Compound  System  Method  Remark  Result
amorphous Ta2O5 surface with OH at an areal density of 4.7 nm⁻²  C atom (in C8H26HfN4; bonded to 3 H and N; C-N 1.46 Å) of reacted Hf(NMe2)4 (turned into C8H26HfN4 (with H2 from the slab, on O)), 0.79 nm⁻² coverage  PBEsol ΔSCF on r2SCAN+rVV10 geometries  not checked against measurements; one small patch, and a learned potential made the glass; the surface is metastable, as it has a lower form; other products may be lower  core-level C 1s binding-energy shift relative to C bonded to 3 H and N in gaseous Hf(NMe2)4, a mean over 8 such atoms -1.16 eV
bare Al(111)  C atom (bonded to H, O and 2 C) of intact adsorbed iPrOH, coverage 0.91 per nm²  r2SCAN ΔSCF on r2SCAN+rVV10 geometries  not checked against measurements; the hole is probably overscreened in this small cell  core-level C 1s binding-energy shift (relative to C bonded to H, O and 2 C in gaseous iPrOH, after adding the adsorbate-free surface's work function) -0.72 eV; final-state (screening) part of the C 1s shift (relative to C bonded to H, O and 2 C in gaseous iPrOH, after adding the adsorbate-free surface's work function) -2.36 eV
clean TiN(100)  C atom (in C6H14N; bonded to 3 H and C; one of 4 alike) of the adsorbed product of the step SiH3* → SiH2* + H* (earlier: SiH3(NiPr2) dissociates at its bond to NiPr2), 0.86 nm⁻² coverage  RPBE ΔSCF on r2SCAN+rVV10 geometries  not checked against measurements; the product may have lower forms; the hole is probably overscreened in this small cell  vacuum-referenced C 1s binding-energy shift (work function of the adsorbate-free surface added) vs. gas-phase SiH3(NiPr2) (C bonded to 3 H and C) -2.16 eV
amorphous Al2O3 surface with OH at an areal density of 7.2 nm⁻²  C atom (in a molecule with no bond to the surface; bonded to 3 H and Si; one of 3 alike) of intact adsorbed SiMe3(NEt2), 0.90 nm⁻² coverage  PBEsol ΔSCF on r2SCAN+rVV10 geometries  not checked against measurements; one small patch, and a learned potential made the glass; the surface is metastable, as it has a lower form  core-level C 1s binding-energy shift (relative to C bonded to 3 H and Si in gaseous SiMe3(NEt2)) -0.45 eV